Within DFT-r2SCAN, Al3RhSc2 (P63/mmc) is found to have an interband ε2 (0.5 eV) of 74, an interband ε2 (0.75 eV) of 51, an interband ε2 (1 eV) of 42, an interband ε2 (1.25 eV) of 29, an interband ε2 (1.5 eV) of 28 and an interband ε2 (2 eV) of 22. Within DFT-r2SCAN, Mn5Ru3 (Cmmm) is found to have an interband ε2 (0.5 eV) of 81, an interband ε2 (0.75 eV) of 61, an interband ε2 (1 eV) of 44, an interband ε2 (1.25 eV) of 38, an interband ε2 (1.5 eV) of 35 and an interband ε2 (2 eV) of 34. CaCu2Si (P63/mmc) was studied in DFT-r2SCAN, where its interband ε2 (3 eV) equals 8.3 and its interband ε2 (5 eV) equals 6.2. Within DFT-r2SCAN, In5Se (P4/mmm) is found to have an interband ε2 (0.5 eV) of 68, an interband ε2 (0.75 eV) of 85, an interband ε2 (1 eV) of 81, an interband ε2 (1.25 eV) of 75, an interband ε2 (1.5 eV) of 64 and an interband ε2 (2 eV) of 24. Ir4Y3P4 (Immm) was studied in DFT-r2SCAN, where its interband ε2 (0.5 eV) equals 37, its interband ε2 (0.75 eV) equals 22, its interband ε2 (1 eV) equals 20, its interband ε2 (1.25 eV) equals 16, its interband ε2 (1.5 eV) equals 17 and its interband ε2 (2 eV) equals 14. Au3RhLa4 (Pmm2) was studied in DFT-r2SCAN, where its interband ε2 (0.5 eV) equals 88, its interband ε2 (0.75 eV) equals 43, its interband ε2 (1 eV) equals 27, its interband ε2 (1.25 eV) equals 19, its interband ε2 (1.5 eV) equals 18 and its interband ε2 (2 eV) equals 14. MoNb2Ta4 (P-1) was studied in DFT-r2SCAN, where its interband ε2 (3 eV) equals 18 and its interband ε2 (5 eV) equals 18. Within DFT-r2SCAN, YNi3As2 (P-3m1) is found to have an interband ε2 (0.5 eV) of 45, an interband ε2 (0.75 eV) of 45, an interband ε2 (1 eV) of 20, an interband ε2 (1.25 eV) of 9.3, an interband ε2 (1.5 eV) of 8.9 and an interband ε2 (2 eV) of 12. Sc4SiN3 (P63/mmc) was studied in DFT-r2SCAN, where its interband ε2 (3 eV) equals 6.3 and its interband ε2 (5 eV) equals 6.0. Within DFT-r2SCAN, Pd3Te2 (Ibam) is found to have an interband ε2 (3 eV) of 9.3 and an interband ε2 (5 eV) of 5.9. Within DFT-r2SCAN, Au5Pd6Sc (Immm) is found to have an interband ε2 (0.5 eV) of 90, an interband ε2 (0.75 eV) of 38, an interband ε2 (1 eV) of 30, an interband ε2 (1.25 eV) of 26, an interband ε2 (1.5 eV) of 23 and an interband ε2 (2 eV) of 22. CoFe3La2 (R-3m) was studied in DFT-r2SCAN, where its interband ε2 (0.5 eV) equals 59, its interband ε2 (0.75 eV) equals 48, its interband ε2 (1 eV) equals 45, its interband ε2 (1.25 eV) equals 39, its interband ε2 (1.5 eV) equals 31 and its interband ε2 (2 eV) equals 24. Within DFT-r2SCAN, FeCrVTi (P4mm) is found to have an interband ε2 (3 eV) of 25 and an interband ε2 (5 eV) of 9.4. LaCuAuGa2 (Imm2) was studied in DFT-r2SCAN, where its interband ε2 (3 eV) equals 8.8 and its interband ε2 (5 eV) equals 7.1. Within r2SCAN+rVV10, Tl2Rb2Te2Se (C2/m) is found to have an interband ε2 (3 eV) of 4.8 and an interband ε2 (5 eV) of 7.5. Within DFT-r2SCAN, Mn2TaB4 (Immm) is found to have an interband ε2 (3 eV) of 14 and an interband ε2 (5 eV) of 10. Sr2MgAu4Sn3 (P-4m2) was studied in DFT-r2SCAN, where its interband ε2 (0.5 eV) equals 59, its interband ε2 (0.75 eV) equals 29, its interband ε2 (1 eV) equals 18, its interband ε2 (1.25 eV) equals 18, its interband ε2 (1.5 eV) equals 17 and its interband ε2 (2 eV) equals 16. Within DFT-r2SCAN, Al8Fe4Sm (I4/mmm) is found to have an interband ε2 (3 eV) of 16 and an interband ε2 (5 eV) of 13. Within DFT-r2SCAN, Al6MoHf (P4/mmm) is found to have an interband ε2 (3 eV) of 26 and an interband ε2 (5 eV) of 15. IrMg2Si2 (P4/mbm) was studied in DFT-r2SCAN, where its interband ε2 (3 eV) equals 12 and its interband ε2 (5 eV) equals 12. Within DFT-r2SCAN, Al4PtCa (Pmma) is found to have an interband ε2 (3 eV) of 22 and an interband ε2 (5 eV) of 5.3. Within DFT-r2SCAN, Sn2PSe (R-3m) is found to have an interband ε2 (0.5 eV) of 14, an interband ε2 (0.75 eV) of 3.1, an interband ε2 (1 eV) of 1.2, an interband ε2 (1.25 eV) of 1.2, an interband ε2 (1.5 eV) of 10 and an interband ε2 (2 eV) of 47. Within DFT-r2SCAN, Zn6MgCa2 (P-3m1) is found to have an interband ε2 (0.5 eV) of 146, an interband ε2 (0.75 eV) of 99, an interband ε2 (1 eV) of 57, an interband ε2 (1.25 eV) of 34, an interband ε2 (1.5 eV) of 20 and an interband ε2 (2 eV) of 9.6. Within DFT-r2SCAN, NbPd6Al (P4/mmm) is found to have an interband ε2 (0.5 eV) of 11, an interband ε2 (0.75 eV) of 26, an interband ε2 (1 eV) of 55, an interband ε2 (1.25 eV) of 52, an interband ε2 (1.5 eV) of 44 and an interband ε2 (2 eV) of 36.